HSE06 hybrid DFT run on Te-substituted Pca2₁ Hf0.5Zr0.5O2, 3.12% of cation sites, cell and ions relaxed to zero stress, single Zr16Hf15TeO64 SQS cell (remark: not checked against measurements) finished: calculated band gap (counting any defect levels) = 4.6 eV
ωB97M-V//ωB97X-D3(BJ) run on gaseous GaCl2(NC4H8), name: dichloro(pyrrolidino)gallium finished: Ga 4s share of the extra electron's orbital in the relaxed anion = 32 %, Ga 4p share of the extra electron's orbital in the relaxed anion = 24 %, Cl 3p share of the extra electron's orbital in the relaxed anion = 18 %, N 2p share of the extra electron's orbital in the relaxed anion = 14 %, share of the extra electron's orbital in the relaxed anion that lies outside the free atoms' occupied shells = 8 %, root-mean-square radius of the extra electron's orbital in the relaxed anion = 2.1 Å
transition-state theory on rev-vdW-DF2//r²SCAN+rVV10 run on non-crystalline SiO2 with 4.1 surface OH groups per square nanometer, tetrakis(dimethylamido)hafnium adsorbed on a full inhibitor layer of benzotriazole (bound by benzotriazole + OH* → C6H4N3* + H2O; 2.1 per nm²), 10 Pa gas pressure, 1.45 nm² cell (remark: not checked against measurements; one patch of a glass that a learned potential made; the slab has a lower form; with estimated vibrations) finished: log10 of the equilibrium fractional coverage by the intact molecule, ignoring reactions (250 °C) = -8.6
DD-RSH-CAM run on ordered Hf0.5Zr0.5O2 in Cmmm, sulfur dopant on an oxygen site, at the 4j Wyckoff position with 2 Hf and 1 Zr nearest neighbors at an average distance of 2.10 Å (remark: a further charge may be stable) finished: highest stable charge = 6 e, lowest stable charge = 0.00 e
DFT-LDA run on perovskite polymorph of NdAlO3, fully relaxed, space group R-3c, pseudocubic a ≤ b ≤ c, single-domain response at constant strain, 0 K (remark: functionals give different space groups) finished: static permittivity along a = 22.6, static permittivity along b = 22.7, static permittivity along c = 22.7
r2SCAN meta-GGA run on amorphous InGaZnO4 cooled from the melt at 3 K/ps, Ga atom (bonded to 5 O; 3.06 Å from the defect) at an O vacancy holding one H (charge -1; as H on metal; the missing O was bonded to 1 In, 1 Ga and 2 Zn; nearest metals Zn at 1.6 Å, Zn at 1.9 Å, Ga at 2.2 Å, In at 2.6 Å and Ga at 3.0 Å) (remark: such values missed their lab check; a learned potential made the glass; metals trap two of the electrons, and in HSE06 such forms are almost never as stable as charge +1; the sign means little, as η is near 1) finished: quadrupole coupling C_Q of ⁷¹Ga = -8.2 MHz, field-gradient asymmetry η = 0.91
ωB97M-V//ωB97X-D3(BJ) run on e + CF2ICF2I → F + CF2ICFI+ + 2e (dissociative ionization, gas phase), parent molecule: tetrafluoro-1,2-diiodoethane finished: thermochemical threshold energy at 0 K = 12.94 eV
ωB97M-V/SMD//B3LYP-D4 run on aqueous-phase oxidation by the HO2⁻ anion of the Si-Si bond in SiF2-Si on a silicon (100) surface modeled by an edge of a ten-atom silicon cage with H termination, extra explicit H2O: 3, etchant: 1 mol/L, reaction type: multistep oxidation (remark: this method missed its lab check) finished: Gibbs energy of the reactant complex relative to the separated reactants (25 °C) = 22.5 kJ/mol, Gibbs energy of the intermediate relative to the separated reactants (adduct, 25 °C) = -46.7 kJ/mol, Gibbs energy of the second transition state relative to the separated reactants (Si-O forms, Si-Si breaks, O-O breaks and H transfer, 25 °C) = -21.5 kJ/mol, Gibbs energy of the product complex relative to the separated reactants (25 °C) = -575.7 kJ/mol
ωB97X-D3(BJ) run on gaseous IrO(OH)2⁺, singlet, cation of: dihydroxooxoiridium finished: shortest Ir-O distance (center to ligand) = 1.623 Å, longest Ir-O distance (center to ligand) = 1.807 Å, smallest O-Ir-O angle = 109 degrees, largest O-Ir-O angle = 126 degrees
r²SCAN+rVV10 run on 5-layer stack of BN in Ab Ca Ab Ca Ac stacking, stacking order: bottom → top, anions: uppercase (remark: not checked against measurements) finished: mean electrostatic potential at layer 5's atoms minus layer 4's (from the bottom) = -27.0 mV, electron transfer upward from layer 4 to layer 5 = 0.14 ×10¹² cm⁻²
HSE06 hybrid DFT run on wurtzite-structure GaN containing 16.7 at.% magnesium and 16.7 at.% titanium relative to total cations, cell and ions relaxed to zero stress, single Ga32Mg8Ti8N48 SQS cell (remark: not checked against measurements) finished: static permittivity perpendicular to c (at fixed strain) = 10.51, static permittivity along c (at fixed strain) = 12.21
r2SCAN meta-GGA run on Cl replacing C in the Ti3AlC(001)/m-HfO2(001)/Ti3AlC(001) MIM stack, depth in electrode 0.8 Å (from interface 1), coordination 6 Ti, sheet density 7.5×10¹³ cm⁻² (remark: one site in one model; the defect moves or rebonds away from this site; includes a wider rearrangement of the stack; only its sign was checked against measurements) finished: shift of the electron barrier (positive if the effective work function rises) = 0.05 eV
LAK + defect scattering theory run on AlCu in C2/m, ruthenium dopant on an aluminum site, Al site, Wyckoff position 2d, β = 125° (remark: not checked against measurements) finished: residual resistivity in the dilute limit (averaged over directions) = 24.7 μΩ cm per at.%
optB88-vdW//r²SCAN+rVV10 run on amorphous Al2O3 with 7.2 OH per nm², reaction O-H* + MoOF4 → O-MoOF3* + HF at a full inhibitor layer of bis(dimethylamino)dimethylsilane (bound by SiMe2(NMe2)2 + H* → SiC4H12N* + C2H7N; 1.8 per nm²), 1.11 nm² cell (remark: not checked against measurements; a higher saddle may lie on the way; one patch of a glass that a learned potential made; the slab has a lower form) finished: transition-state energy (relative to the separated reactants) = -0.93 eV, activation barrier (from the adsorbed state) = 0.41 eV, shift of the transition-state energy by the inhibitor (inhibited less uninhibited surface, each at its best site) = 0.28 eV
rev-vdW-DF2//r²SCAN+rVV10 run on hydroxylated wurtzite ZnO(0001), with 5.6 bridging OH per nm², reaction O-H* + Ga(NMe2)3 → O-Ga(NMe2)2* + HNMe2 (first ligand exchange), 1.08 nm² cell (remark: not checked against measurements; the polar slab has an unscreened field) finished: adsorption energy before reaction (negative if bound) = -2.25 eV, reaction energy (from the separated reactants to the separated products) = -1.95 eV, reaction energy (from the separated reactants to the separated products, at the best site found) = -2.04 eV, reaction energy (from the separated reactants to the adsorbed products, before desorption) = -2.75 eV, desorption energy of the gaseous product = 0.80 eV
rev-vdW-DF2 run on elementary step AlH(CH3)2* + TiF4* → AlH(CH3)2F* + TiF3* on the Al-terminated (110) surface of γ-TiAl (remark: this method puts whole depositions too far uphill) finished: reaction energy (each species adsorbed separately) = 0.59 eV
RPBE at r²SCAN's lattice run on wurtzite AlN in P6_3mc, nitrogen vacancy next to an interstitial hydrogen atom, charge 0, Cs symmetry, local vibrational mode: the 3rd highest of 3, a bend or wag of H across its bonds to Al and Al finished: harmonic wavenumber = 1048 cm-1
optB88-vdW//rev-vdW-DF2 run on bond scission of adsorbed CH3C(CH2)C(CH3)CHO that gives CH3C(CH)C(CH3)CHO* and H* on ruthenium (10-15) (remark: not checked against measurements) finished: reaction energy (each species adsorbed separately) = 0.39 eV
ωB97M-V//PBE0-D3(BJ) run on gas-phase reaction [Ga(NEtMe)3]2 → 2 Ga(NEtMe)3 (remark: not checked against measurements) finished: dissociation enthalpy at 298 K = 176.7 kJ/mol, Gibbs energy of reaction at 298 K and 1 bar = 101 kJ/mol, Gibbs energy of reaction at 500 K and 1 bar = 51 kJ/mol, Gibbs energy of reaction at 700 K and 1 bar = 2 kJ/mol
transition-state theory on r²SCAN+rVV10 run on m-ZrO2(-111) hydroxylated with 4.5 bridging OH nm⁻², reaction O-H* + MoO2Cl2 → O-MoO2Cl* + HCl at a full inhibitor layer of (dimethylamino)trimethylsilane (bound by SiMe3(NMe2) + H* → SiC3H9* + C2H7N; 3.0 per nm²), 10 Pa gas pressure, 1.33 nm² cell (remark: not checked against measurements; from a constrained structure, not a true saddle; the top may be a constrained point on the way into the layer; with estimated vibrations) finished: log10 of the prefactor of the reaction from the adsorbed state in s⁻¹ (400 °C) = 11.3, log10 of the rate constant of the reaction from the adsorbed state in s⁻¹ (400 °C) = 3.1
a collision-limit estimate on CCSD(T)//PBE0-D3(BJ) run on gas-phase reaction NbCl4(NCO) → NbCl4 + NCO (remark: not checked against measurements) finished: log10 of an upper bound on the high-pressure rate constant in s⁻¹ (200 °C) = -14.5, log10 of an upper bound on the high-pressure rate constant in s⁻¹ (300 °C) = -8.7, log10 of an upper bound on the high-pressure rate constant in s⁻¹ (400 °C) = -4.6
PBE0-D3(BJ) on r²SCAN+rVV10 geometries run on amorphous GeO2, reaction Ge-O + H2O → Ge-OH + H-O of one molecule with one Ge-O bond, at one 1.77 Å bond picked for a low transition state and for a low product, with the attacked Ge bonded to 4 O, and the leaving O to 2 Ge at an angle of 114° to the bond (remark: not checked against measurements; a learned potential made the glass) finished: energy of the molecule beside the bond before it reacts (relative to the free gas and the empty glass) = -0.43 eV
r²SCAN-D4//PBE0-D3(BJ) run on the gas-phase reaction MoCl6 + NH3 → MoCl5(NH2) + HCl (remark: not checked against measurements; the barrier from the reactants' complex may be much higher) finished: activation enthalpy at 298 K (one step, from separated reactants) = 48.2 kJ/mol
r²SCAN + spin-orbit coupling + Boltzmann transport with a constant mean free path run on BiK2Sn in Pbcm, r2SCAN-relaxed structure, c < a < b (remark: not checked against measurements; without dispersion, so weakly bound layers or chains may lie too far apart) finished: transverse orbital magnetoresistance Δρ/ρ (averaged over three axes, with field times mean free path at 100 T nm) = 5.4 %, transverse orbital magnetoresistance Δρ/ρ (averaged over three axes, with field times mean free path at 1000 T nm) = 100 %, longitudinal orbital magnetoresistance Δρ/ρ (averaged over three axes, with field times mean free path at 100 T nm) = 1.5 %, longitudinal orbital magnetoresistance Δρ/ρ (averaged over three axes, with field times mean free path at 1000 T nm) = 8.1 %
ωB97M-V/C-PCM//B3LYP-D4 run on aqueous cleavage of the Si-N bond of Si(NHSiH3)3-NH2 (a cluster model of silicon nitride) by water (helped by NH4⁺), extra explicit waters: 3, etchant: 1 M, mechanism: associative (remark: this method missed its lab check) finished: Gibbs energy of the reactant complex relative to the separated reactants (25 °C) = 23.9 kJ/mol, Gibbs energy of the intermediate relative to the separated reactants (adduct, 25 °C) = 16.5 kJ/mol, Gibbs energy of the second transition state relative to the separated reactants (Si-N breaks, 25 °C) = 13.9 kJ/mol, Gibbs energy of the product complex relative to the separated reactants (25 °C) = -26.1 kJ/mol
optB88-vdW//rev-vdW-DF2 run on H2O* + F* → HF* + OH* step on the (111) surface of Mo (remark: not checked against measurements) finished: reaction energy (each species adsorbed separately) = 0.48 eV
CCSD(T)//ωB97X-D3(BJ) run on e + BBr2I → Br + BBrI+ + 2e (dissociative ionization, gas phase) (remark: not checked against measurements) finished: thermochemical threshold energy at 0 K = 11.08 eV
r²SCAN with a full core hole run on amorphous indium gallium zinc oxide with an atomic ratio of In:Ga:Zn = 4:1:1, O atom (neighbours Ga at 1.94 Å (which has 5 O), Zn at 2.05 Å (4 O), In at 2.21 Å (5 O), In at 2.23 Å (6 O); 2.57 Å from the defect) at an O vacancy (charge +2; the missing O was bonded to 3 In and 1 Zn; nearest metals Zn at 2.1 Å, In at 2.4 Å, In at 2.7 Å, In at 2.8 Å and Ga at 3.2 Å), broadening width 1 eV, energies corrected to reproduce the experimental peak in ZnO (remark: not checked against measurements; a learned potential made the glass; includes a lasting rearrangement of the glass) finished: peak cross-section of the O K-edge absorption (1st of 2 peaks) = 1.08 Mb, peak cross-section of the O K-edge absorption (2nd of 2 peaks) = 0.82 Mb
DFT (PBEsol) run on a single Mo adatom on Cu(100) with Zr in a quarter of its top layer (remark: not checked against measurements; the adatom is metastable, as it's lower once it enters or rearranges the surface; functionals disagree on its spin; the added element's arrangement is assumed) finished: hopping diffusion barrier in the easiest direction = 0.294 eV, barrier for exchange with a surface atom = 0.003 eV
B3LYP-D4/C-PCM run on the aqueous cleavage of the Ge-O bond of GeCl3-OGeH3 (a cluster model of GeO2) by OH⁻, 3 further explicit waters, etchant at 1 mol/L, associative path (remark: this method missed its lab check) finished: Gibbs energy rise at 25 °C (between the two points that set ωB97M-V's barrier) = 44.5 kJ/mol
rev-vdW-DF2 run on Al(CH2CHCH2)(N(CH3)2)2 adsorbed on Al/Co-terminated CoAl(110) (remark: the program warned about an electronic state) finished: longest C-C bond length within the adsorbate = 1.51 Å, Al-C bond length within the adsorbate = 2.05 Å, longest Al-N bond length within the adsorbate = 2.00 Å, C-N bond length within the adsorbate = 1.48 Å
r²SCAN with HSE06 band edges run on CuAu-ordered Ga0.5Al0.5As, interstitial silver atom, ordered alloy (remark: a lower state may be missing) finished: highest stable charge = 1 e